With r2SCAN+rVV10, we obtain for a substrate-free ZrO2 film with a thickness of 8 cation layers, cut parallel to the (101) plane of the polar Pca21 crystal (polar axis along c, clean surfaces) (remark: not checked against measurements; it may have no barrier to the lower form; only metastable) a mean bond length in cation plane 1 from the P+ surface of 2.038 Å, a mean bond length in cation plane 2 from the P+ surface of 2.131 Å, a mean bond length in cation plane 3 from the P+ surface of 2.131 Å, a mean bond length in cation plane 4 from the P+ surface of 2.129 Å, a mean bond length in cation plane 5 from the P+ surface of 2.135 Å and a mean bond length in cation plane 6 from the P+ surface of 2.144 Å.
Calculations on an unsupported 3-cation-layer Hf0.5Zr0.5O2 (-111) slab cleaved from the monoclinic P21/c phase (Hf and Zr planes interleaved one by one, at the film's relaxed in-plane lattice constants, as-cut reference areas, both faces bare) with r2SCAN+rVV10 (remark: not checked against measurements) yield an avg. bond length (cation layer no. 1 from the surface, top/bottom avg.) of 2.104 Å and an avg. bond length (cation layer no. 2 from the surface, top/bottom avg.) of 2.125 Å.
With r2SCAN+rVV10, we obtain for an isolated HfO2(110) slab of 5 cation layers cleaved from the bulk polar orthorhombic Pmn21 phase (Miller indices referred to a 3.4 × 5.1 × 3.8 Å cell, 2 H2O adsorbed per 47 Å² surface cell on each side) (remark: not checked against measurements; sensitive to the arrangement of H) an avg. bond length (cation layer no. 1 from the higher-vacuum-level surface) of 2.123 Å, an avg. bond length (cation layer no. 2 from the higher-vacuum-level surface) of 2.130 Å, an avg. bond length (cation layer no. 3 from the higher-vacuum-level surface) of 2.126 Å, an avg. bond length (cation layer no. 4 from the higher-vacuum-level surface) of 2.131 Å and an avg. bond length (cation layer no. 5 from the higher-vacuum-level surface) of 2.124 Å.